We ran MACE-MPA-0 (machine-learned potential) on Cd3MnAs2I2 (P3m1) (remark: without LO-TO splitting) and found that its highest Γ-point phonon frequency is 253 cm^-1. When Ge5Si3 (P3m1) (+0.5% biaxial strain in the (0001) plane) is calculated with PBE, the atomic volume is 22.5 Å³/atom. When Hf2TiN3 (Immm) (+1.5% biaxial strain in the (010) plane) is calculated with PBEsol, the calculated band-gap energy is 0.00 eV. We ran SevenNet-l3i5 (machine-learned potential) on TlPO3 (P-421c) (-0.5% uniaxial strain along [001]) and found that its atomic volume is 17.4 Å³/atom.